{"formula": "CaAg4MgO4", "sg": "P-1, No. 2", "xc": "DFT (r2SCAN)", "E_f [eV per atom]": -1.25}